Formula, Symmetry, System, Functional, Remark, Result
RbVO(P2O7), "P21/c, no. 14", titanium replacing vanadium, r2SCAN with HSE06 band edges, -, unpaired electrons (charge +1) 0.00; unpaired electrons (charge 0) 1; unpaired electrons (charge -1) 0.00
Li2LaTa2O7, "I4/mmm, no. 139", "(103) surface, top layer half a layer of O, then O and Li", r2SCAN, -, tensile surface stress averaged over directions 0.5 N/m
alumina, "R-3c, no. 167", "Sn_i diffusion, corundum, +4 charge state", r2SCAN, "1 of the search's elastic bands or relaxations gave no result, which could hide a lower path; In r2SCAN a form with the displaced host atom further from the guest, or the host further rearranged, lies up to 0.4 eV below the lowest compact form", migration barrier (in all three dimensions) 3.87 eV
La3BCCl3, P21/m, "(100) surface, ending in Cl over Cl and La", r2SCAN, -, tensile surface stress averaged over directions 0.3 N/m